Computed values

| crystal | symmetry | method | result |
|---|---|---|---|
| Bi3RhO7 | C2221 | r²SCAN | electrons per atom (filled shells, O 2p) 4.9; band centre from the Fermi level (filled shells, O 2p) -3.72 eV |
| Na3GdMn3O3(AsO4)3 | P6_3/m, no. 176 | r2SCAN+U | electrons per atom (filled shells, Gd 5d) 1.1; band centre from the valence band top (filled shells, Gd 5d) -4.33 eV; electrons per atom (filled shells, Gd 4f) 7.0; band centre from the valence band top (filled shells, Gd 4f) -4.07 eV; electrons per atom (filled shells, Mn 3d) 4.9; band centre from the valence band top (filled shells, Mn 3d) -3.63 eV |
| KCu2ICl2 | P2_1/m, no. 11 | r2SCAN+rVV10 | electrons per atom (filled shells, Cl 3p) 5.7; band centre from the valence band top (filled shells, Cl 3p) -3.39 eV |
| AgCuMnCl6 | C2/c, no. 15 | r2SCAN+U | electrons per atom (filled shells, Ag 4d) 9.8; band centre from the Fermi level (filled shells, Ag 4d) -2.47 eV; electrons per atom (filled shells, Cu 3d) 9.3; band centre from the Fermi level (filled shells, Cu 3d) -4.06 eV; electrons per atom (filled shells, Mn 3d) 5.1; band centre from the Fermi level (filled shells, Mn 3d) -4.06 eV |
| Rb3BiPu2Se6 | C2/m | r2SCAN+rVV10 | electrons per atom (filled shells, Pu 5f) 5.3; band centre from the valence band top (filled shells, Pu 5f) -0.59 eV; electrons per atom (filled shells, Se 4p) 4.7; band centre from the valence band top (filled shells, Se 4p) -2.31 eV |
| Cu2Au2In | C2/m, no. 12 | r²SCAN | electrons per atom (filled shells, Cu 3d) 9.8; band centre from the Fermi level (filled shells, Cu 3d) -2.74 eV; electrons per atom (filled shells, Au 5d) 9.7; band centre from the Fermi level (filled shells, Au 5d) -5.05 eV; electrons per atom (filled shells, In 5s) 1.3; band centre from the Fermi level (filled shells, In 5s) -6.40 eV |
| Zr4MnCu | P4/mcc, no. 124 | r²SCAN | electrons per atom (filled shells, Zr 4d) 3.2; band centre from the Fermi level (filled shells, Zr 4d) -1.36 eV; electrons per atom (filled shells, Mn 3d) 5.7; band centre from the Fermi level (filled shells, Mn 3d) -2.56 eV; electrons per atom (filled shells, Cu 3d) 9.6; band centre from the Fermi level (filled shells, Cu 3d) -3.59 eV |
| Mg4PdCu2 | R-3m, no. 166 | r²SCAN | electrons per atom (filled shells, Pd 4d) 9.7; band centre from the Fermi level (filled shells, Pd 4d) -3.32 eV; electrons per atom (filled shells, Cu 3d) 9.9; band centre from the Fermi level (filled shells, Cu 3d) -3.10 eV |
| BiPdSbO6 | P312, no. 149 | r²SCAN | electrons per atom (filled shells, Sb 5s) 0.7; band centre from the valence band top (filled shells, Sb 5s) -8.02 eV; electrons per atom (filled shells, Sb 5p) 1.0; band centre from the valence band top (filled shells, Sb 5p) -4.99 eV; electrons per atom (filled shells, O 2p) 5.0; band centre from the valence band top (filled shells, O 2p) -3.09 eV |
| Cs8In2O7 | P2_1/c, no. 14 | r2SCAN+rVV10 | electrons per atom (filled shells, Cs 5p) 5.9; band centre from the valence band top (filled shells, Cs 5p) -7.93 eV; electrons per atom (filled shells, In 5s) 0.7; band centre from the valence band top (filled shells, In 5s) -5.12 eV; electrons per atom (filled shells, In 5p) 0.9; band centre from the valence band top (filled shells, In 5p) -1.95 eV |
| YPd2Al | R-3m, no. 166 | r²SCAN | electrons per atom (filled shells, Y 4d) 1.9; band centre from the Fermi level (filled shells, Y 4d) -2.59 eV; electrons per atom (filled shells, Pd 4d) 9.3; band centre from the Fermi level (filled shells, Pd 4d) -3.54 eV; electrons per atom (filled shells, Al 3p) 2.2; band centre from the Fermi level (filled shells, Al 3p) -3.00 eV |
| KTl2BrF2 | P2_1/m, no. 11 | r2SCAN+rVV10 | electrons per atom (filled shells, Br 4p) 5.5; band centre from the valence band top (filled shells, Br 4p) -1.37 eV; electrons per atom (filled shells, F 2p) 5.7; band centre from the valence band top (filled shells, F 2p) -3.09 eV |
| LiCm2RuO6 | P2_1/c, no. 14 | r²SCAN | electrons per atom (filled shells, Cm 6d) 1.2; band centre from the valence band top (filled shells, Cm 6d) -3.51 eV; electrons per atom (filled shells, Cm 5f) 7.1; band centre from the valence band top (filled shells, Cm 5f) -1.08 eV; electrons per atom (filled shells, Ru 4d) 5.6; band centre from the valence band top (filled shells, Ru 4d) -4.19 eV |
| Rb2KAu3As2 | R-3m, no. 166 | r2SCAN+rVV10 | electrons per atom (filled shells, Rb 4p) 6.0; band centre from the valence band top (filled shells, Rb 4p) -11.56 eV; electrons per atom (filled shells, K 3p) 6.0; band centre from the valence band top (filled shells, K 3p) -15.03 eV; electrons per atom (filled shells, Au 5d) 9.7; band centre from the valence band top (filled shells, Au 5d) -3.56 eV |
| Y3AgAl3Ge2 | P-62m, no. 189 | r²SCAN | electrons per atom (filled shells, Ge 4s) 1.3; band centre from the Fermi level (filled shells, Ge 4s) -9.11 eV; electrons per atom (filled shells, Ge 4p) 3.0; band centre from the Fermi level (filled shells, Ge 4p) -3.07 eV |
| HoFeGe2 | P2_1/m, no. 11 | r²SCAN | electrons per atom (filled shells, Ge 4p) 2.9; band centre from the Fermi level (filled shells, Ge 4p) -3.50 eV |
| MgPd4Ga3 | R3, no. 146 | r²SCAN | electrons per atom (filled shells, Pd 4d) 9.4; band centre from the Fermi level (filled shells, Pd 4d) -3.37 eV; electrons per atom (filled shells, Ga 4s) 1.2; band centre from the Fermi level (filled shells, Ga 4s) -6.80 eV; electrons per atom (filled shells, Ga 4p) 2.2; band centre from the Fermi level (filled shells, Ga 4p) -3.64 eV |
| Cr3Se2S2 | C2/m, no. 12 | r²SCAN | electrons per atom (filled shells, Cr 3d) 4.7; band centre from the Fermi level (filled shells, Cr 3d) -2.90 eV; electrons per atom (filled shells, Se 4p) 4.7; band centre from the Fermi level (filled shells, Se 4p) -3.99 eV; electrons per atom (filled shells, S 3p) 4.7; band centre from the Fermi level (filled shells, S 3p) -4.20 eV |
| Nb6V2W | P-1, no. 2 | r²SCAN | electrons per atom (filled shells, Nb 4d) 4.3; band centre from the Fermi level (filled shells, Nb 4d) -1.81 eV; electrons per atom (filled shells, V 3d) 3.8; band centre from the Fermi level (filled shells, V 3d) -1.42 eV; electrons per atom (filled shells, W 5d) 4.9; band centre from the Fermi level (filled shells, W 5d) -2.09 eV |
| C8H9F2N3O4 | P2_1, no. 4 | r2SCAN+rVV10 | electrons per atom (filled shells, N 2p) 3.3; band centre from the valence band top (filled shells, N 2p) -4.98 eV; electrons per atom (filled shells, F 2p) 5.3; band centre from the valence band top (filled shells, F 2p) -4.61 eV |
| Fe4Rh3 | I4/mmm | r²SCAN | electrons per atom (filled shells, Fe 3d) 6.6; band centre from the Fermi level (filled shells, Fe 3d) -3.21 eV; electrons per atom (filled shells, Rh 4d) 8.3; band centre from the Fermi level (filled shells, Rh 4d) -2.91 eV |
| CaYCu2Ge2 | P-3m1, no. 164 | r²SCAN | electrons per atom (filled shells, Y 4d) 2.0; band centre from the Fermi level (filled shells, Y 4d) -2.39 eV; electrons per atom (filled shells, Cu 3d) 9.7; band centre from the Fermi level (filled shells, Cu 3d) -3.06 eV; electrons per atom (filled shells, Ge 4s) 1.5; band centre from the Fermi level (filled shells, Ge 4s) -8.43 eV |
| EuMgGe | Pnma, no. 62 | r²SCAN | electrons per atom (filled shells, Eu 5d) 1.7; band centre from the Fermi level (filled shells, Eu 5d) -2.71 eV; electrons per atom (filled shells, Eu 4f) 6.9; band centre from the Fermi level (filled shells, Eu 4f) -0.30 eV; electrons per atom (filled shells, Ge 4s) 1.4; band centre from the Fermi level (filled shells, Ge 4s) -8.33 eV |
| ScPt5Al2 | I4/mmm | r²SCAN | electrons per atom (filled shells, Sc 3d) 1.8; band centre from the Fermi level (filled shells, Sc 3d) -3.24 eV; electrons per atom (filled shells, Pt 5d) 9.0; band centre from the Fermi level (filled shells, Pt 5d) -3.89 eV; electrons per atom (filled shells, Al 3p) 2.2; band centre from the Fermi level (filled shells, Al 3p) -5.30 eV |
| C8H6O5Zn | Pca2_1, no. 29 | r2SCAN+rVV10 | electrons per atom (filled shells, Zn 3d) 9.9; band centre from the valence band top (filled shells, Zn 3d) -4.08 eV; electrons per atom (filled shells, H 1s) 0.6; band centre from the valence band top (filled shells, H 1s) -5.57 eV; electrons per atom (filled shells, C 2p) 2.6; band centre from the valence band top (filled shells, C 2p) -4.31 eV |
| Mn2AlB2 | P4/mbm | r²SCAN | electrons per atom (filled shells, Mn 3d) 6.0; band centre from the Fermi level (filled shells, Mn 3d) -2.31 eV; electrons per atom (filled shells, Al 3p) 2.0; band centre from the Fermi level (filled shells, Al 3p) -5.57 eV; electrons per atom (filled shells, B 2p) 2.6; band centre from the Fermi level (filled shells, B 2p) -5.12 eV |
| CaAu2Zn2Ga | P-3m1, no. 164 | r²SCAN | electrons per atom (filled shells, Au 5d) 9.7; band centre from the Fermi level (filled shells, Au 5d) -5.11 eV; electrons per atom (filled shells, Zn 3d) 10; band centre from the Fermi level (filled shells, Zn 3d) -7.76 eV; electrons per atom (filled shells, Ga 4s) 1.6; band centre from the Fermi level (filled shells, Ga 4s) -6.30 eV |
| PbGa2HfCl8 | P2/m, no. 10 | r2SCAN+rVV10 | electrons per atom (filled shells, Hf 5d) 2.4; electrons per atom (filled shells, Cl 3p) 5.4; band centre from the valence band top (filled shells, Cl 3p) -2.89 eV |
| Ba2Pb(OH)6 | R-3, no. 148 | r2SCAN+rVV10 | electrons per atom (filled shells, Ba 5p) 5.9; band centre from the valence band top (filled shells, Ba 5p) -11.50 eV; electrons per atom (filled shells, Pb 6s) 1.9; band centre from the valence band top (filled shells, Pb 6s) -5.89 eV; electrons per atom (filled shells, Pb 6p) 1.1; band centre from the valence band top (filled shells, Pb 6p) -3.26 eV |
| K3Bi3UTe8 | R-3m, no. 166 | r2SCAN+rVV10 | electrons per atom (filled shells, K 3p) 6.0; band centre from the valence band top (filled shells, K 3p) -14.06 eV; electrons per atom (filled shells, Bi 6s) 2.0; band centre from the valence band top (filled shells, Bi 6s) -10.56 eV; electrons per atom (filled shells, Bi 6p) 2.5; electrons per atom (filled shells, U 6d) 2.4 |
| Na2Rh2GeSe6 | C2/m, no. 12 | r²SCAN | electrons per atom (filled shells, Rh 4d) 7.9; band centre from the valence band top (filled shells, Rh 4d) -2.16 eV; electrons per atom (filled shells, Ge 4s) 1.4; band centre from the valence band top (filled shells, Ge 4s) -8.38 eV; electrons per atom (filled shells, Ge 4p) 2.2; electrons per atom (filled shells, Se 4p) 4.5 |
| Sc2V4Zn3C3 | C2/c, no. 15 | r²SCAN | electrons per atom (filled shells, C 2p) 3.3; band centre from the Fermi level (filled shells, C 2p) -3.90 eV |